Calculated properties

HISS run on H_i near the HfO₂/GaAs(110) interface, 5.4 Å into the amorphous HfO2 from interface 1, the upper (110) face of GaAs against HfO2, bonded to 1 O at charge +1, bonded to 2 Hf at charge -1 (remark: one site in one model; shallow levels aren't counted) finished: most stable defect charge state with the Fermi energy at the valence-band maximum of GaAs = 1 e, lowest-energy charge state with the Fermi level at the GaAs CBM = -1 e